Calculated properties

| Compound | Space group | Case | Method | Remark | Result |
|---|---|---|---|---|---|
| 4H-SiC | - | H in an interstitial position, total spin moment of 1 μB in the 0 charge state and 0 μB in the -1 charge state, with a metastable structure in the -1 charge state | DFT-HSE06 | one charge is never the lowest (negative U); such values missed their lab check | emission width at 0 K (electron capture at charge 0) 0.53 eV; emission width at 0 K (hole capture at charge -1) 0.48 eV |
| monoclinic HfO2 | P21/c, monoclinic | C substituting for O, on O bonded to 4 Hf at 2.20 Å on average, magnetization 1 μB per cell at charge -1 and 0 μB per cell at charge -2 | DFT-HSE06 | one charge is never the lowest (negative U); the host also self-traps holes; such values missed their lab check | emission width at 0 K (hole capture at charge -2) 0.49 eV |
| wurtzite GaN | P63mc, hexagonal | Mn substituting for Ga paired with the Ga vacancy, N↑ − N↓ equivalent to 1 μB at q = +2 and 2 μB at q = +1 | DD-r2SCAN | the spin is unsure; may be a broken-symmetry spin state; such values missed their lab check | emission width at 0 K (electron capture at charge +2) 0.39 eV |
| β-Si3N4 | - | Rh substituting for Si, N↑ − N↓ equivalent to 0 μB at q = -3 and 1 μB at q = -4 | DD-r2SCAN | one charge is never the lowest (negative U); the spin is unsure; an unsure charge correction; such values missed their lab check | emission width at 0 K (electron capture at charge -3) 0.50 eV; emission width at 0 K (hole capture at charge -4) 0.54 eV |